Computed values

Within optB88-vdW+U, Co<sub>2</sub>Ir<sub>2</sub>Sb<sub>4</sub>TeSe<sub>3</sub> in P1, no. 1 (remark: doubtful: it includes the strain energy of another functional's geometry) is found to have an Ir<sub>4</sub>Sb<sub>4</sub>TeSe<sub>3</sub>–Co<sub>4</sub>Sb<sub>4</sub>TeSe<sub>3</sub> mixing energy (R3 endmembers as reference) of 2.937 meV per atom.

CoIr<sub>3</sub>Sb<sub>4</sub>TeSe<sub>3</sub> in R3, no. 146 was studied in revPBE0 (remark: doubtful: it includes the strain energy of another functional's geometry), where its Ir<sub>4</sub>Sb<sub>4</sub>TeSe<sub>3</sub>–Co<sub>4</sub>Sb<sub>4</sub>TeSe<sub>3</sub> mixing energy (R3 endmembers as reference) equals 14.17 meV per atom.